Simulation summary

Föppl-structure LiO, As replacing O, As doping level: 25% | DFT-LDA (remark: doubtful: the moment doesn't fit the electron count, so bands are partly filled on this k-mesh) | net spin magnetization integrated over the cell 0.704 μB | largest single-site spin moment (m_max) 0.325 μB
orthorhombic Ag3AsS4 (100) in Pmn21, No. 31, 11.6 Å slab | hybrid DFT (HSE06) | average nearest-neighbor distance 2.300 Å | z_max − z_min of the slab's atomic positions 11.57 Å | minimum distance between any two atoms 2.145 Å
monoclinic Hf6ZrN7 in C2/m, No. 12 | DFT (PBEsol) (remark: doubtful: it relaxed to a cell whose proportions differ from the given one's by over 8%) | DOS near EF (about ±0.4 eV) 0.307 states/eV per atom
monoclinic CdHg3Mg4S2Se6 in Cm, No. 8 | PET-OMAD-S (machine-learned potential) | bulk modulus B 50 GPa
tetragonal Ti5Al11 in P4mm, No. 99 | DFT (r2SCAN) | DOS near EF (about ±0.4 eV) 0.426 states/eV per atom
monoclinic Ca5Ga2N4 in P21/c, No. 14, Sc replacing Ca (site 3 of 3), substituted fraction x = 1/20 | DFT (r2SCAN) | lattice constant a 6.033 Å | lattice parameter b 14.15 Å | c-axis length 4.833 Å | average bond length at the dopant site (4 nearest neighbors) 2.191 Å | change in average atomic volume -1.357 %
Hf4IrAs in P4/mcc, (101) surface, 8.4 Å film | hybrid DFT (HSE06) | calculated VBM–CBM gap 0.00 eV
tetragonal Sc2ZrGa2 in P4/mbm, No. 127, Sn replacing Ga, substituted fraction x = 1/12 | DFT (r2SCAN) | energy of substitution 0.03 eV
orthorhombic MnFe3Co2Ni4 in Pmm2, No. 25 | hybrid DFT (HSE06) (remark: doubtful: it relaxed to a cell whose proportions differ from the given one's by over 8%) | atomic volume 12.2 A^3/atom
tetragonal HfTi2VN4 in P4mm, No. 99, neutral vanadium on the Hf site, 32-atom simulation cell, with respect to the elemental phases | MACE-MPA-0 (machine-learned potential) | defect formation enthalpy ΔHf 1.62 eV
tetragonal Ru2Al3 (110) in I4/mmm, No. 139, 4.3 Å slab | optB88-vdW | DOS near EF (about ±0.2 eV) 0.948 states/eV per atom
Y4CuZn2Ga in R-3m | hybrid DFT (HSE06) | calculated VBM–CBM gap 0.00 eV
chalcopyrite AgAlS2 in I-42d, Y substituting for Ag, 1 in 10 | DFT (r2SCAN) | lattice constant a 5.788 Å | c-axis length 10.32 Å | average bond length at the dopant site (4 nearest neighbors) 2.689 Å | change in average atomic volume 1.849 %
MgSc2Au4Al in R-3m, neutral Sc vacancy, 32-atom cell | r²SCAN+SOC | DOS near EF (about ±0.4 eV) 0.429 states/eV per atom
CuSbF6 in Fm-3m, Sn substituting for Sb, 1 in 4 | DFT (r2SCAN) | lattice constant a 8.043 Å | average bond length at the dopant site (6 nearest neighbors) 1.991 Å | change in average atomic volume -0.862 %
tetragonal BeCdSnSiP4 in I-4, No. 82 | PET-OMat-S+D3(BJ) (machine-learned potential) | formation energy per atom -0.16 eV/atom